Calculated properties

InGa4P5 [Imm2] by HSEsol => calculated band-gap energy 2.06 eV
CaIr₂Ge₂ [Fmmm, No. 69] by DFT-PBEsol => calculated band-gap energy 0.00 eV
YBiO₂F₂ [P4̄m2, No. 115] by optB88-vdW => calculated band-gap energy 2.22 eV
In₂ZrF₆ [P3̄m1, No. 164] by r2SCANh => calculated band-gap energy 3.95 eV
ZrPt₈ [I4/mmm, No. 139] by AM05 => calculated band-gap energy 0.00 eV
HfTi4S3Se7 [P3m1], on the lattice of HfSn4S3Se7 by PBEsol+DMFT => calculated band-gap energy 0.26 eV
CdI2-type vanadium(II) iodide, under uniaxial strain of -3% in the [11̄00] direction by DD-RSH-CAM => calculated band-gap energy 4.74 eV
InGa₃O₆ [Cm, No. 8] by evGW0@PBEsol => calculated band-gap energy 3.87 eV [measured: (In0.25Ga0.75)2O3 (alloy): band gap = 4.55 eV (PLD film)]
Co₂In₃ [P3̄m1, No. 164] by DFT-HSE06 => calculated band-gap energy 0.00 eV
Mg₂SiTe₄ [I4̄2m, No. 121] by DFT-PBEsol => calculated band-gap energy 1.49 eV
SnPt₂Se₆ [C2/m, No. 12] by DFT (LDA) => calculated band-gap energy 0.24 eV
HfV2TaC4 [Pmm2] by DFT-HSE06 => calculated band-gap energy 0.00 eV
Pt5InAl4 [P4/mmm], on the lattice of Rh5InAl4 by r2SCAN+SOC => calculated band-gap energy 0.00 eV
digallium trisulfide [C2/m, No. 12] by r2SCAN+D3(BJ) => calculated band-gap energy 1.69 eV [measured: Ga2S3 (α): band gap = 3.42 eV (77 K, transmission and reflectivity)]
RbMg₄Sb₃ [P4/mmm, No. 123], at p = 2 GPa by QSGW => calculated band-gap energy 1.30 eV
ScIn₂N₃ [P3̄m1, No. 164] by DFT-PBEsol => calculated band-gap energy 1.18 eV